Computed values

ZrPd6Te in P4/mmm, no. 123 / r²SCAN / zirconium electric field gradient (Vzz) 1.20 ×10²¹ V/m² / Zr-site field-gradient asymmetry parameter 0.00 / abs(CQ) for Zr 5.11 MHz / position of the highest-frequency peak in the zirconium NQR spectrum 1.53 MHz / tellurium electric field gradient (Vzz) 5.97 ×10²¹ V/m² / Te-site field-gradient asymmetry parameter 0.00
K2CdNiF6 in Fm-3m, no. 225 / r2SCAN+U / calculated bandgap energy 4.15 eV